{"formula": "Au₂Sr₈Zn", "sg": "C2/m, monoclinic", "xc": "r2SCAN", "magnetisation [T]": 0.005, "spin polarisation at Fermi level [%]": 11}
{"formula": "AuRhZr", "sg": "P6₃/mmc, hexagonal", "xc": "r2SCAN", "states at the Fermi level [per eV per atom]": 0.56}
{"formula": "EuIr₂O₁₂Sr₇", "sg": "R32, rhombohedral", "xc": "HSE06", "theoretical band gap [eV]": 0.0}
{"formula": "TlPm(SeO3)2", "sg": "C2/c", "xc": "r2SCAN", "hole mass (along b) [m_e]": 1.6, "hole mass (at 5° from a) [m_e]": 2.0, "hole mass (at 5° from the normal to the ab plane) [m_e]": 14}
{"formula": "wulfenite (MoO₄Pb)", "sg": "I4₁/a, tetragonal", "xc": "r2SCAN", "field gradient Vzz (O) [×10²¹ V/m²]": 2.58, "field gradient's asymmetry (O)": 0.93, "quadrupole coupling size (O) [MHz]": 1.60, "highest NQR line (O) [MHz]": 0.428}
{"formula": "LuO₆SbSn", "sg": "P312, trigonal", "xc": "HSE06", "theoretical least direct gap [eV]": 4.81, "theoretical band gap with spin-orbit coupling [eV]": 4.75, "theoretical least direct gap with spin-orbit coupling [eV]": 4.81}
{"formula": "BaGa₄Ni₆", "sg": "P6̄m2, hexagonal", "xc": "r2SCAN", "volume [Å³ per atom]": 15}
{"formula": "Cl₆IPu", "sg": "C2/m, monoclinic", "xc": "r²SCAN+rVV10", "distance to the next valence band of its spin [eV]": 0.00}